First-principles data

orthorhombic niobium indium carbide Nb3InC (Cmcm) / PET-OMat-S (machine-learned potential) / energy of formation -0.3 eV/atom
Sn2VSe4Te2 (P3m1) / rev-vdW-DF2 (remark: doubtful: it relaxed to a cell whose proportions differ from the given one's by over 8%) / energy of formation -0.2 eV/atom
Zr6C (P-31m) / DFT-PBEsol / energy of formation -0.2 eV/atom
monoclinic Nb10Cr intermetallic (C2/m) / hybrid DFT (HSE06) / energy of formation 0.1 eV/atom
tetragonal chromium iron gallium nitride Cr2FeGaN (P4/mmm) / hybrid DFT (HSE06) (remark: doubtful) / energy of formation -0.2 eV/atom
Ga2Al4N5As (Cm) / DFT (LDA) (remark: doubtful: it includes the strain energy of another functional's geometry) / energy of formation -1.3 eV/atom
monoclinic CoCu2Sn4 intermetallic (C2/m) / DFT (r2SCAN) / energy of formation 0.1 eV/atom
Ti2Sn2S7Se (P3m1) / PET-OMAD-S+D3(BJ) (machine-learned potential) / energy of formation -1.0 eV/atom
tetragonal zinc aluminum telluride (P-42m) / DFT (LDA) / energy of formation -0.4 eV/atom
orthorhombic magnesium zinc lanthanum germanide MgZnLa2Ge2 (Immm) / optB86b-vdW (remark: doubtful: it includes the strain energy of another functional's geometry) / energy of formation -0.6 eV/atom
orthorhombic CuPtNi2Al2 intermetallic (Amm2) / PET-OMat-S (machine-learned potential) / energy of formation -0.5 eV/atom
Mo2SSe3 (Pmm2) / PET-OMAD-S+D3(BJ) (machine-learned potential) / energy of formation -0.8 eV/atom